DFT results

r²SCAN+rVV10 run on Ba2P7Te (No. 12) finished: mean atomic volume = 27.1 Å³/atom